Computed values

isolated slab with 6 metal-atom layers built from bulk ferroelectric Pca21 HfO₂ in the (011) orientation, polar axis c, with 1 × (F⁻ added on the positive face and O replaced by F on the negative face) per 37 Å² cell by r²SCAN+rVV10 (remark: the same calculation in HSE06 missed its lab check; the k-mesh can miss a band edge) -> depth of the bulk valence band maximum below the vacuum level of the positive polar face 8.69 eV, depth of the bulk valence band maximum below the vacuum level of the negative polar face 6.72 eV